{"compound": "Mn3CrCo4Ge4", "space_group": "C2/m", "method": "GGA-PBEsol", "DOS near EF (about ±0.4 eV) [states/eV per atom]": 0.812, "spin polarization ratio near the Fermi energy [%]": -3.83, "maximum site-projected spin moment [μB]": 2.523, "MnCoGe–CrCoGe mixing energy (P63/mmc endmembers as reference) [meV/atom]": -2.215}
{"compound": "MgIrNiGa", "space_group": "F-43m", "method": "HSE06", "DOS near EF (about ±0.4 eV) [states/eV per atom]": 0.317}
{"compound": "KHfTe2", "space_group": "R3m", "method": "GGA-PBEsol", "DOS near EF (about ±0.4 eV) [states/eV per atom]": 0.439}
{"compound": "1T-VS2", "system": "F(S), 5.56% F doping", "method": "r²SCAN+D3(BJ)", "remark": "doubtful: the cells may differ in a second way, such as a distortion that only some of them made, so their differences needn't come from the stated change", "DOS near EF (about ±0.4 eV) [states/eV per atom]": 0.374, "spin polarization ratio near the Fermi energy [%]": 70.14, "total magnetic moment per cell [μB]": 9.992, "maximum site-projected spin moment [μB]": 1.294}
{"compound": "Cu5Ge", "space_group": "C2/m", "system": "neutral Cu(Ge), 36-atom host supercell", "method": "BEEF-vdW", "DOS near EF (about ±0.4 eV) [states/eV per atom]": 0.304}
{"compound": "ScIrCoIn", "space_group": "F-43m", "system": "Y substituting for Sc, 1 in 8", "method": "HISS", "DOS near EF (about ±0.4 eV) [states/eV per atom]": 0.208}
{"compound": "Mg5Ag6Al", "space_group": "C2/m", "system": "Sn substituting for Mg (site 3 of 3), 1 in 10", "method": "GGA-PBEsol", "DOS near EF (about ±0.4 eV) [states/eV per atom]": 0.255}
{"compound": "Fe3Co2Ga3", "space_group": "R3m", "system": "neutral V(Co) (8-fold site), 48-atom host supercell", "method": "vdW-DF2", "DOS near EF (about ±0.4 eV) [states/eV per atom]": 0.892, "spin polarization ratio near the Fermi energy [%]": 0.18, "total magnetic moment per cell [μB]": 1.932, "maximum site-projected spin moment [μB]": 2.446}
{"compound": "Zr3Pd2Al", "space_group": "P4/mmm", "method": "HSE03", "DOS near EF (about ±0.4 eV) [states/eV per atom]": 0.777}
{"compound": "Y2Ir4RhB4", "space_group": "Fmmm", "system": "neutral V(Y), 33-atom host supercell", "method": "MS-B86bl", "DOS near EF (about ±0.4 eV) [states/eV per atom]": 0.172}
{"compound": "L12 TiIr3", "space_group": "Pm-3m", "system": "Rh substituting for Ti, 1 in 8", "method": "LDA", "DOS near EF (about ±0.4 eV) [states/eV per atom]": 0.762}
{"compound": "ordered Ga3.5Al0.5N3As", "space_group": "P3m1", "system": "Zn(Ga) (site 4 of 7), substitution level 1/21", "method": "GGA-PBEsol", "DOS near EF (about ±0.4 eV) [states/eV per atom]": 0.125}